First-principles data

With rev-vdW-DF2, we obtain for an interstitial O atom beneath the Al3Ti(110) surface with Al termination (most favorable subsurface site in the 2.15–5 Å depth range for the most weakly adsorbed atom at a coverage of 5.7 O atoms per nm² (4 per supercell), the rest left on the surface) a h_O above the clean-surface top atomic plane of -3.84 Å, a shortest O–Al distance of 1.82 Å, a shortest O–Ti distance of 1.97 Å, a distance between O and its nearest O neighbour in the adsorbed layer of 4.83 Å and a net Bader charge of O of -1.75 e.
With r2SCAN, we obtain for Cr hopping between interstitial positions in ferroelectric orthorhombic HfO2 (path: the lowest for long-range travel along one line, charge 0) (remark: a change of spin could lower the barrier; a rival form or path lies close; the supercell may bias an open shell's anisotropy; not checked against measurements) an Em(ΔV/V0 = -1.5%, hydrostatic strain) of 2.427 eV, an Em(ΔV/V0 = +1.5%, hydrostatic strain) of 2.186 eV, a migration barrier Em (ε_biaxial = -2%, (001) plane) of 2.613 eV, a migration barrier Em (ε_biaxial = +2%, (001) plane) of 1.937 eV, a diffusion barrier under uniaxial [100] loading, strain -1% of 2.384 eV and a diffusion barrier under uniaxial [100] loading, strain +1% of 2.199 eV.
Calculations on the band of the bend of OH bonded to Si (the highest in wavenumber of 3 such; one mode per cell) on amorphous SiO2 surface carrying 4.1 × 10¹⁴ OH/cm² (simulation cell of 1.5 nm²) with r2SCAN+rVV10 (remark: such values missed their lab check in r2SCAN+rVV10; one small patch, and a learned potential made the glass) yield an ω_harm of 1143 1/cm and a harmonic frequency with H replaced by D of 831 1/cm.
Calculations on HfO2 in the polar orthorhombic (Pca2₁) phase with anion-site N (3.12%) and compensating vacancies on 1.56% of the O sites ((001) film, in-plane strain -2% (biaxial), Hf32O61N2 cell, uniform P → −P with polar and spacer layers swapped) with r2SCAN (remark: not checked against measurements) yield a ΔEsw (switching barrier) of 87.3 meV per formula unit, a relative energy of the reversed state (initial state = 0, dopants not redistributed) of 38.9 meV per formula unit and a ferroelectric polarization Ps along c, half of the total reversal 2P_s of 56.3 μC/cm2.
Calculations on an O atom (neighbours Ga at 1.83 Å (which has 4 O), Ga at 1.86 Å (4 O), Zn at 1.99 Å (4 O)) in amorphous In-Ga-Zn oxide (In:Ga:Zn = 1:3:2) (defect-free, quenched sample 8, 1 eV broadening, energy scale calibrated to ZnO's measured peak) with r2SCAN with half a core hole (remark: such values missed their lab check; a learned potential made the glass) yield an O K-edge absorption onset at a cross section of 0.25 Mb of 532.80 eV, an O K-edge XAS centroid (528–548 eV) of 539.31 eV, an O K-edge XAS peak position (1st of 3 peaks) of 534.9 eV, an E_peak (O K-edge XAS, 2nd of 3 peaks) of 537.4 eV and a position of the 3rd of 3 oxygen K-edge X-ray absorption peaks of 544.4 eV.
With ωB97M-V/C-PCM//B3LYP-D4 with no outer waters and a literature proton hydration energy, we obtain for the reaction [Mg(C5H7O2)(H2O)4]⁺(aq) ⇌ [Mg(C5H7O2)(OH)(H2O)3](aq) + H⁺(aq) (ligand, in any protonation state: acetylacetonate) (remark: the same calculation in ωB97M-V/SMD missed its lab check) a pK_a at 25 °C of 13.6.
With rev-vdW-DF2, we obtain for the decomposition of adsorbed HfI4 to adsorbed HfI3 and adsorbed I on silicon-terminated HfSi(210) (indexed with b < c < a) (remark: this method puts whole depositions too far uphill) an energy of reaction with all species adsorbed separately of 0.05 eV.
Calculations on initially bare rutile SnO2(110), after replacing 2.3 O per nm² by 2 Br each (1.29 nm² cell) with r2SCAN+rVV10 (remark: sensitive to the slab's thickness) yield a vacuum level shift relative to the unmodified surface, referenced to the electrostatic potential deep in the slab of 0.10 eV.
Calculations on a single interstitial Ni atom in a-Ga2O3 (Fermi energy at midgap) with DD-PBE0 on r2SCAN geometries (remark: not checked against measurements; a learned potential made the glass) yield a minimum-energy charge state q of 2 e.
Calculations on Nb on Al's site in AlSb [F-43m] (with the pure elements as reservoirs) with r2SCAN+rVV10 with HSE06 band edges (remark: not checked against measurements) yield a formation energy for EF in the middle of the band gap of 2.21 eV and a stable charge state q at midgap EF of 0.00 e.
Calculations on brittle cleavage along a (111) sheet of Ta solutes occupying Ir lattice sites in cubic Ir [Fm-3m, no. 225] (3.91 Ta atoms/nm² (1 per 4 primitive surface cells), charge-neutral supercell, cleaved between atomic layers 2.22 Å apart) with RPBE on rescaled r2SCAN geometries (remark: not checked against measurements) yield an ideal work of separation to form two relaxed surfaces of 4.39 J m⁻².
With PBEsol on r2SCAN geometries, we obtain for one impact of a neutral 25 eV Ar atom on β-Si3N4(0001) with 6.0 F and 6.0 NH per nm² (incident along the normal, on a line that passes 0.15 Å from H 0.7 Å above the top and 0.52 Å from N 0.2 Å below the top, slab at 0 K, at the moment of the greatest force on the projectile) (remark: not checked against measurements; one trajectory, not a mean) an E_pot relative to the resting slab plus the isolated projectile of 10.92 eV.
With r2SCAN+rVV10, we obtain for bis(cyclopentadienyl)magnesium adsorbed on a bare Mo(110) slab (undissociated, 0.89 molecules/nm²) (remark: partly dissociated, with a bond stretched by over 18%) an E_def(surface) of 0.81 eV, an E(adsorbate in adsorbed geometry) − E(relaxed free adsorbate) of 7.13 eV and an adsorbate-surface interaction energy relative to the deformed fragments of -11.33 eV.
Calculations on a Ca atom occupying an Al lattice site complexed with a Ga atom occupying an Al lattice site in 2H-AlN (charge 0, spin 1/2, about C1 symmetry, nucleus: Al with 4 N at 1.87 to 1.90 Å, 4.51 Å from the atom with the most spin) with HSE06 yield a ²⁷Al CQ of -2.37 MHz, an electric field gradient asymmetry parameter of 0.77, an integrated spin magnetization in the atom's Voronoi volume of 0.005 electrons, a net p-electron spin within the atom's projector augmented-wave sphere of 0.003 electrons and an atomic d spin population ρd (PAW sphere) of 0.001 electrons.
With r2SCAN on HSE06 geometries, we obtain for a vacant N site complexed with a H interstitial defect in c-BN (charge +1, spin 1/2, about C3v symmetry, nucleus: N with 4 B at 1.54 to 1.56 Å, 2.21 Å from the atom with the most spin, mean of 3 alike) (remark: in a test radical the isotropic part was over 25% off the all-electron value) an isotropic part of the nitrogen-14 hyperfine tensor of 4.82 MHz and a ¹⁴N anisotropic hyperfine constant b (A∥ = a + 2b) of 1.03 MHz.
With HISS, we obtain for C_Hf point defect close to the interface of amorphous HfO2 on amorphous InGaZn4O7 (1.2 Å into the amorphous HfO2 from interface 1, at a site bonded to 5 O, Fermi level at the VBM of amorphous InGaZn4O7, against graphite and hcp Hf) (remark: one site in one model; a hybrid's energy for a metal is a doubtful reference; not checked against measurements) a formation energy of the 0 charge state of 7.15 eV.